DFT results

Ga$_3$La in C2/m, (001) surface, 13.9 Å slab | HSEsol | calculated band-gap energy 0.00 eV
Pd$_2$PtSn$_3$Y$_3$ in P-62m, (10-10) surface, 19.3 Å slab | HSEsol | workfunction 3.19 eV
C$_8$MoSi$_3$Ta$_4$ in P3m1, point defect B$_{C}$ (site 4 of 8), substituted fraction x = 1/24 | HSE12s | density of electronic states g(E) within roughly 0.4 eV on either side of the Fermi level 0.329 states/eV per atom
In$_3$S$_6$Sb in P2$_1$/m, (010) surface, 7.7 Å slab | HSE06 | calculated lowest direct bandgap 2.851 eV
Ba$_3$LaMg$_4$ in P4/mmm, (110) surface, 5.9 Å slab | r2SCAN | mean nearest-neighbour (NN) spacing 3.385 Å | distance between the top and bottom atomic planes of the slab 4.854 Å | shortest interatomic contact 3.192 Å
Cl$_2$O$_2$Os in I4/mmm, nanosheet, 1L | r²SCAN+D3(BJ)-ATM (remark: doubtful) | net magnetic moment μ 0.23 Bohr magnetons per atom
Mn$_2$S$_6$Ta, point defect Se$_{S}$ (next to 2 Mn and 1 Ta) in a sheet, substituted fraction x = 1/18 | PBEsol | density of electronic states g(E) within roughly 0.4 eV on either side of the Fermi level 0.392 states/eV per atom | DOS spin polarization near E$_F$ -48.99 % | total magnetization of the cell 14.83 Bohr magnetons | largest single-site spin moment (m$_{max}$) 2.529 Bohr magnetons
Cd$_2$SeTe$_2$Zn in P3m1, point defect Cl$_{Se}$ (next to 3 Cd and 1 Zn), substituted fraction x = 1/6 | SCAN0 (remark: doubtful: a missing or small moment may come from starting with too little spin, or none) | total magnetization of the cell 0.000 Bohr magnetons | largest single-site spin moment (m$_{max}$) 0.000 Bohr magnetons
C$_6$Hf$_3$NbTa$_2$ in P-3m1, point defect V$_{Hf}^{0}$ (site 1 of 2), 36-atom cell, chemical potentials of the pure elements | HSE06 (remark: doubtful: it includes the strain energy of another functional's geometry) | ΔE$_f$ 7.05 eV
MgLaSn in I4/mmm | r²SCAN+SOC | density of electronic states g(E) within roughly 0.2 eV on either side of the Fermi level 0.464 states/eV per atom
Ag$_2$Al$_4$Cu in Imm2, point defect V$_{Al}^{0}$ (next to 2 Ag and 10 Al), supercell of 35 atoms | HSE06 | density of electronic states g(E) within roughly 0.4 eV on either side of the Fermi level 0.284 states/eV per atom
CNb$_2$ in P-3m1, point defect Cd$_{Nb}$, substituted fraction x = 1/18 | PBEsol | density of electronic states g(E) within roughly 0.4 eV on either side of the Fermi level 0.478 states/eV per atom
BaGa$_2$MgZn$_2$ in P-3m1, (11-20) surface, 6.6 Å slab | HSE06 | workfunction 3.38 eV
Sb$_2$Zn in P4$_3$2$_1$2 | vdW-DF2 | calculated maximum gap around the Fermi energy 0.366 eV | calculated electronic gap between occupied and empty levels 0.366 eV
Cl$_3$FRb$_2$V in Immm, (100) surface, 10.5 Å slab | HISS (remark: not the ground state) | net magnetic moment μ 0.43 Bohr magnetons per atom
Ge$_3$HfN$_3$Sc$_8$ in Cm, two solute atoms far from each other | r2SCAN (remark: doubtful: the reference from which the result counts may be unsound) | defect–defect interaction energy (negative if attractive) 0.258 eV
ClScSe in Pmmn, nanosheet, 1L | EV93 | ionisation energy 5.84 eV
Br$_2$Ga, film, in (001) orientation,, with a thickness of about 10 Å | r²SCAN+rVV10 | electron affinity 3.59 eV
Ag$_5$InSn in C2/c, point defect Al$_{In}$, substituted fraction x = 1/4 | PBEsol | substitution energy E$_{sub}$ -0.13 eV
AlGa$_3$Sb$_4$ in I222, point defect In$_{Ga}$ (site 2 of 2), substituted fraction x = 1/9 | r2SCAN | density of electronic states g(E) within roughly 0.4 eV on either side of the Fermi level 0.360 states/eV per atom
AuNi$_3$Zn$_2$ in P4/mmm, (110) surface, 7.9 Å slab | r2SCAN | mean nearest-neighbour (NN) spacing 2.457 Å | distance between the top and bottom atomic planes of the slab 6.410 Å | shortest interatomic contact 2.379 Å
AsCdCs in P4/nmm, (100) surface, 11.5 Å slab | PET-OMAD-S (machine-learned potential) | surface energy 0.38 J/m2
Ag$_2$STe in Cmc2$_1$ | optB86b-vdW (remark: doubtful: it includes the strain energy of another functional's geometry) | ΔH$_f$ -0.01 eV per atom
Y2GeCl2 in R-3m, neutral Cl vacancy, 35-atom cell, from the pure elements | LDA (remark: doubtful: it includes the strain energy of another functional's geometry) | ΔE$_f$ 4.32 eV
MgHg2SSe2 in Cmc21 | PBEsol | v$_t$ (polycrystal) 1.510 km/s | Debye temperature from elastic constants 169.8 K
AlInMgO$_4$ in Cm, point defect V$_{O}^{0}$ (next to 1 Al, 1 In and 2 Mg), supercell of 28 atoms | M05-2X | calculated maximum gap around the Fermi energy 5.513 eV | calculated electronic gap between occupied and empty levels 5.513 eV
KRhTe$_2$ in R3m | HISS | calculated maximum gap around the Fermi energy 1.186 eV | calculated electronic gap between occupied and empty levels 1.186 eV
tavorite-type FFeLiO$_4$S, point defect Te$_{S}$, substituted fraction x = 1/4 | PBEsol (remark: doubtful) | total magnetization of the cell 0.391 Bohr magnetons | largest single-site spin moment (m$_{max}$) 3.548 Bohr magnetons
Hg$_4$S$_5$Zn in I-4m2, (100) surface, 4.1 Å slab | PBEsol | ionisation energy 5.46 eV
CoGe$_2$Hf$_3$ in Pnma | PBEsol | density of electronic states g(E) within roughly 0.4 eV on either side of the Fermi level 0.643 states/eV per atom
Rb2MgClBr3 in Immm | HSE06 (remark: doubtful) | hole eff. mass (directional harmonic avg.) 2.231 m₀
CaY$_3$ in P6$_3$/mmc, point defect Ba$_{Ca}$, substituted fraction x = 1/6 | vdW-DF2 (remark: doubtful: it includes the strain energy of another functional's geometry) | substitution energy E$_{sub}$ 0.45 eV